monoclinic WReS₄ (Cm), (100) in-plane biaxial strain of +3% / PBE+D3(BJ) / atomic volume 18 Å^3/atom
InAlO3 (Cm) / PBEsol / atomic volume 11 Å^3/atom
monoclinic ScInAl₄N₆ (Cm) / rev-vdW-DF2 / atomic volume 12 Å^3/atom
rhombohedral MgZnSnGeO₆ (R3), under an applied pressure of 2 GPa / MACE-MPA-0+D3(BJ) (machine-learned potential) / atomic volume 11 Å^3/atom
orthorhombic Nb₂MoSi₆ (C222), (001) in-plane biaxial strain of -0.75% / r²SCAN / atomic volume 14 Å^3/atom
cubic Ba₂TiTaO₆ (Fm3̄m) / MACE-MPA-0 (machine-learned potential) / atomic volume 14 Å^3/atom
trigonal Zn₂SSe (P3m1) / PBEsol / atomic volume 21 Å^3/atom
rhombohedral As₂SeTe₂ (R3̄m) / PBE+D3(BJ) / atomic volume 25 Å^3/atom